Q: What does r2SCAN+rVV10 with HSE06 band edges give for a cubic TbHg (110)/orthorhombic Ca2Ga2O5 (010) Schottky contact (remark: this method failed a lab check: a barrier's change between two metals on one substrate; 4f levels left out)?
A: The Schottky barrier Φn is 0.40 eV and the Schottky barrier Φp is 3.60 eV.

Q: What does r2SCAN with HSE06 band edges give for the PtSb–3C-SiC (100) interface (remark: this method failed its lab check)?
A: The Schottky barrier Φn is 0.63 eV and the Schottky barrier Φp is 1.59 eV.

Q: What does r2SCAN+rVV10 with HSE06 band edges give for the baddeleyite-structured HfO2 (111)/Ag (001) interface?
A: The Schottky barrier Φn is 1.63 eV.

Task: estimate the r2SCAN+rVV10 with HSE06 band edges result for the KCl (001)/Pt3Sn (111) interface.
Answer: Schottky barrier Φn 3.42 eV

Task: estimate the r2SCAN+rVV10 with HSE06 band edges result for C2/m CuAl(001) on P-3m1 HfSe2(0001) (remark: this method failed a lab check: a barrier's change between two metals on one substrate).
Answer: Schottky barrier Φn 0.18 eV and Schottky barrier Φp 0.82 eV

Q: What does r2SCAN with HSE06 band edges give for the Pd–SiGe (110) interface?
A: The Schottky barrier Φn is 0.76 eV and the Schottky barrier Φp is 0.28 eV.

Q: What does r2SCAN with HSE06 band edges give for the GdSi2–Si (110) interface, with Pt segregation (remark: this method failed its lab check; 4f levels left out)?
A: The Schottky barrier Φn is 0.75 eV and the Schottky barrier Φp is 0.37 eV.

Q: What does r2SCAN+rVV10 with HSE06 band edges give for the YF3 (111)/Cu (111) interface?
A: The Schottky barrier Φn is 4.27 eV.

Q: What does r2SCAN with HSE06 band edges give for the Ca–GaN (000-1) interface (remark: this method failed its lab check)?
A: The Schottky barrier Φn is 0.69 eV and the Schottky barrier Φp is 2.46 eV.

Q: What does HSE06 give for interfacial aluminum impurity on silicon lattice sites, PtSi(110) on Si(111) (incorporated dose: 1.3x10^14 at/cm2) (remark: an idealized interface; the same calculation in r2SCAN failed its lab check)?
A: The electron barrier height is 0.64 eV and the φB,p is 0.51 eV.

Task: estimate the r2SCAN with HSE06 band edges result for the RuB2–3C-SiC (100) interface (remark: this method failed its lab check).
Answer: Schottky barrier Φn 0.57 eV and Schottky barrier Φp 1.65 eV

Task: estimate the r2SCAN+rVV10 with HSE06 band edges result for the Li-terminated LiAlO2 (101)/TiN (001) interface.
Answer: Schottky barrier Φn 1.25 eV